First-principles data

## r-TiO$_2$ (rutile phase), pseudomorphic (101) film on IrO$_2$, single-domain P21/c phase, ideal rutile frame, at 0 K and constant strain
r²SCAN+rVV10 with PBEsol's Born charges and ε∞ results
remark: this method missed its lab check; functionals disagree over twofold along one direction; undoped rutile TiO2 comes out much too soft
static relative permittivity ε$_r$ (lowest principal value): 166
principal static dielectric constant ε$_2$ (ε$_1$ ≤ ε$_2$ ≤ ε$_3$): 248
maximum static dielectric eigenvalue ε$_{max}$: 334

## chromium-doped Hf$_{0.5}$Zr$_{0.5}$O$_2$, antipolar orthorhombic phase (Pbca), 6.25% of cation sites doped, 1.56% of oxygen sites vacant as compensation, fully relaxed Hf$_{15}$Zr$_{15}$Cr$_2$O$_{63}$ supercell, one special quasi-random structure
HSE06 on r²SCAN+rVV10 geometries results
remark: not checked against measurements
offset of the highest occupied level from that of the polar Pca2_1 phase, aligned at the anions: 0.25 eV
conduction band edge relative to that of the polar Pca21 phase, with levels aligned at the anions: 0.26 eV

## GaAs, C at an interstitial site, charge +1, spin 1/2, about C2v symmetry, nucleus: As with 1 C at 1.92 Å and 3 Ga at 2.46 to 2.61 Å, 1.92 Å from the atom with the most spin, mean of 2 alike
r²SCAN on HSE06 geometries results
remark: the isotropic part lacks core polarization; in a test radical the isotropic part was over 25% off the all-electron value
⁷⁵As isotropic hfcc: -15.4 MHz
axial component T of the As-75 hyperfine tensor (A∥ = a$_{iso}$ + 2T): -8.46 MHz

## Cl-terminated Si(110), reaction SiH4(g) + Cl* → SiH3* + HCl(g) (exchange with a surface group; the two bonds swap partners) at a surface Si atom, in-plane supercell area 1.25 nm²
transition-state theory on ωB97M-V//r²SCAN+rVV10 with a CCSD(T) cluster correction results
remark: not checked against measurements; includes the strain of a crowded layer
log rate (base 10, s⁻¹ per free site) with the gas at 1 Torr as the initial state, at 400 °C: -24.5
log rate (base 10, s⁻¹ per free site) with the gas at 1 Torr as the initial state, at 600 °C: -18.2
log rate (base 10, s⁻¹ per free site) with the gas at 1 Torr as the initial state, at 800 °C: -14.2
log rate (base 10, s⁻¹ per free site) with the gas at 1 Torr as the initial state, at 1000 °C: -11.5

## O vacancy with added 2 H near the interface of nitrided SiO2 on the polar faces of 4H-SiC, 0.9 Å into the amorphous SiO2 from interface 1, the Si face, (0001), of 4H-SiC against nitrided SiO2
HISS results
remark: one site in one model; a metastable level in HSE06; the passivant doesn't stay bonded at the defect; the same calculation in HSE06 missed its lab check
(+4/+3) charge transition level above the VBM of 4H-SiC: 0.09 eV

## hexagonal La$_2$O$_3$, complex formed by an O interstitial and an O interstitial, most stable geometry for each charge state
HSE06 results
remark: not checked against measurements
defect relaxation volume in charge state -4 at E$_F$ = E$_{VBM}$: 33.1 Å^3
Ω$_{rel}$ for q = -4 with E$_F$ at the conduction-band minimum: 29.8 Å^3
strain derivative of the defect formation energy, dE_f/dε, for biaxial tension in the (001) plane, q = -4, E$_F$ at the VBM: -334 meV/%
lowest slope of formation energy vs. tensile strain among defect orientations, uniaxial stress along [100], charge -4, Fermi level at the valence band maximum: -92 meV/%
formation energy change per unit tensile strain under [100] uniaxial stress, highest value over orientations, q = -4, E$_F$ at the valence band maximum: 15 meV/%

## amorphous In-Ga-Zn-O (In:Ga:Zn = 1:2:1), O atom (neighbours Zn at 1.91 Å (which has 4 O), Zn at 1.92 Å (4 O), In at 2.19 Å (4 O), Zn at 2.25 Å (4 O); 2.25 Å from the defect) at an O vacancy holding one H (charge +1; as H on metal; the missing O was bonded to 1 In, 1 Ga and 1 Zn; nearest metals Ga at 1.8 Å, In at 2.1 Å, Zn at 2.5 Å, Ga at 2.8 Å and Zn at 3.4 Å)
r²SCAN results
remark: not checked against measurements; a learned potential made the glass; without the cell's charged background, about 0.2 eV higher per unit of positive charge; with the core hole its sign may differ
initial-state O 1s core-level binding energy shift relative to the O average in the defect-free film: 0.07 eV
initial-state contribution to the O 1s binding energy shift, referenced to the same atom with no defect present: 0.68 eV

## InGaZnO$_4$:Zr (R3m, 25% substitution on the In site, [Zr] = 3.1×10²¹ cm⁻³), undoped r2SCAN cell shape and volume, crystal with Ga layers distinct from Zn layers, periodically placed neutral dopants
r²SCAN results
remark: not checked against measurements
mean linear strain ε$_{lin}$ if the fixed-cell constraint were released: 0.436 %
eigenstrain along the c axis: 0.056 %
relative change in lattice parameter perpendicular to c at zero stress: 0.627 %
dopant lattice expansion coefficient β = (Δa/a)/N: 1.42 Å^3
calculated band gap change due to dopant-induced lattice strain alone: -0.041 eV

## SnF4(001), reaction Sn* + 4 F* + 3 Hhfac(g) → Sn vacancy + SnF(hfac)3(g) + 3 HF(g) at a top Sn atom (originally bonded to 6 F), 1.65 nm² cell
ωB97M-V//r²SCAN+rVV10 results
remark: r2SCAN+rVV10 missed its lab check on which materials etch
overall ΔE per removed atom: 3.76 eV

## Ag migration in bulk fcc Au
GGA-PBEsol results
remark: the same calculation in r2SCAN missed its lab check
activation energy for diffusion (including any defect formation energy): 1.30 eV

## monoclinic HfO2 in P21/c, interstitial O, net spin 1 μB at charge -1 and 0 μB at charge -2
DD-r²SCAN results
remark: one charge is never the lowest (negative U)
mass-weighted displacement ΔQ between charge states -1 and -2: 4.35 amu^½ Å
maximum ionic displacement between the -1 and -2 charge states: 0.35 Å

## H atom transfer from adsorbed SiHI$_3$ to the Si-terminated Mo$_3$Si(110) surface, leaving SiI$_3$*
rev-vdW-DF2 results
remark: not checked against measurements
energy change of the surface reaction, each species adsorbed on its own: -0.13 eV